DFT results

ZnGa₂SiP₄ (I4̄2m, tetragonal)
functional: DFT (r2SCAN)
volume: 19.6 Å³/atom

ordered PtS₀.₆SeTe₀.₄ (P3m1, trigonal)
functional: rVV10
remark: without LO-TO splitting
top optical phonon: 283 cm-1

CaTiF6 (Fm-3m)
functional: DFT (r2SCAN)
computed band gap: 5.39 eV

Pt2CuZn (Pmmm)
functional: HISS+SOC
density of states within about 0.2 eV of the Fermi level: 0.248 states/eV per atom
mean Fermi velocity: 9.727 10⁵ m/s

Al3AsTe2 (C2/m)
functional: BEEF-vdW
density of states within about 0.4 eV of the Fermi level: 0.272 states/eV per atom

VHfTaC₃ (Imm2, orthorhombic)
functional: HSEsol
computed band gap: 0.00 eV

La₃ScS (Pm3̄m, cubic)
functional: DFT (PBEsol)
lowest optical phonon at the zone centre (negative if imaginary): 66.15 cm⁻¹

GaAl₂As₃ (Imm2, orthorhombic), at 4 GPa
functional: PET-OMat-S (machine-learned potential)
volume: 22.4 Å³/atom

Te₂SeSO₈ (Cm, monoclinic)
functional: PBEsol+D3(BJ)
remark: doubtful: it includes the strain energy of another functional's geometry
energy of formation: -1.08 eV/atom

Ag2Ga2STe3 (C2)
functional: DFT (PBEsol)
transverse speed of sound in a polycrystal: 1.776 km/s
elastic Debye temperature: 197.1 K

Ta₃Al₅ (Cmmm, orthorhombic)
functional: DFT (r2SCAN)
computed band gap: 0.00 eV

Zr₂WNi (P4/mmm, tetragonal)
functional: SevenNet-l3i5 (machine-learned potential)
remark: without LO-TO splitting
top optical phonon: 182 cm-1

B20 MnSi (P213)
functional: optB86b-vdW
density of states within about 0.2 eV of the Fermi level: 0.686 states/eV per atom
spin polarisation near the Fermi level: -46.77 %
largest spin moment on one atom: 1.030 μB
measured: ordered moment 0.4 μB (B20, for Mn, approximate, low-temperature helical phase)

Au₆ZnCu₂ (P1̄, triclinic)
functional: DFT (PBEsol)
remark: doubtful: the cell and its end members may not have kept one structure
energy of mixing from Au2Cu and Au2Zn in the C2/m structure: -8.013 meV/atom

zinc-blende ZnS (F-43m), -1% uniaxial strain along [001]
functional: r2SCANh
computed smallest direct gap: 3.363 eV
measured: unstrained ZnS (cubic, F-43m): band gap 3.67 eV (298 K)

ZnIn₂Se₄ (P4̄2m, tetragonal)
functional: DFT (PBEsol)
elastic constant C13: 30.67 GPa
elastic constant C33: 53.57 GPa
elastic constant C44: 29.23 GPa
Poisson's ratio (Hill average): 0.276
longitudinal speed of sound in a polycrystal: 3.461 km/s
transverse speed of sound in a polycrystal: 1.925 km/s

LuSc₃S₄F₄ (I4mm, tetragonal), (110) biaxial strain, ε = +2.25%
functional: HISS+SOC
computed band gap: 2.06 eV

MoNb₂Al₉ (Fmmm, orthorhombic)
functional: DFT (r2SCAN)
energy of formation: -0.42 eV/atom

CaNi₄GeP₂ (P4/mmm, tetragonal)
functional: DFT-LDA
density of states within about 0.2 eV of the Fermi level: 0.607 states/eV per atom

AgVF₆ (C2/m, monoclinic), +1% uniaxial strain parallel to [010]
functional: DFT (PBEsol)
computed band gap: 1.06 eV

tetragonal Rh₂CoSb
functional: DFT-LDA
volume: 14.0 Å³/atom

ScInCdAl (Pmmm, orthorhombic)
functional: DFT (r2SCAN)
volume: 20.2 Å³/atom

Ca₆NiPd₂In₃ (Cmmm, orthorhombic)
functional: HISS
volume: 25.2 Å³/atom

ZrSn₂N₄ (R3m, rhombohedral)
functional: DFT (PBEsol)
remark: doubtful
mean electronic relative permittivity: 8.500
mean lattice thermal conductivity at 300 K: 17.08 W/(m K)
lattice thermal conductivity across the c axis at 300 K: 17.17 W/(m K)
lattice thermal conductivity along the c axis at 300 K: 16.89 W/(m K)
mean lattice thermal conductivity at 300 K with a single isotope of each element: 17.45 W/(m K)
long-wavelength refractive index (mean over directions): 2.915

Ba₂IrNiO₆ (Fm3̄m, cubic), biaxially strained by +3% in the (001) plane, cell otherwise fixed
functional: DFT (PBEsol)
spin polarisation near the Fermi level: 46.67 %
largest spin moment on one atom: 1.647 μB

MoRh2Al3 (P4/mmm)
functional: SCAN
remark: doubtful: it includes the strain energy of another functional's geometry
energy of formation: -0.90 eV/atom

Cr₂Ir₅Au (I4/mmm, tetragonal)
functional: MACE-MPA-0 (machine-learned potential)
energy of formation: -0.01 eV/atom

Mg3Sc2Fe (P4/mmm)
functional: LAK
density of states within about 0.2 eV of the Fermi level: 0.365 states/eV per atom

Hf₂CrRh (P4/mmm, tetragonal)
functional: DFT (r2SCAN)
lowest optical phonon at the zone centre (negative if imaginary): 93.63 cm⁻¹

BeZnCd2S2Se2 (Pm)
functional: MS0
energy of formation: -0.74 eV/atom

ordered Ba₀.₅Ca₀.₅IrGe₃ (Amm2, orthorhombic), at 3 GPa
functional: hybrid DFT (HSE06)
density of states within about 0.2 eV of the Fermi level: 0.304 states/eV per atom

In5AsSb4 (Imm2)
functional: PET-OMAD-S+D3(BJ) (machine-learned potential)
elastic Debye temperature: 198.9 K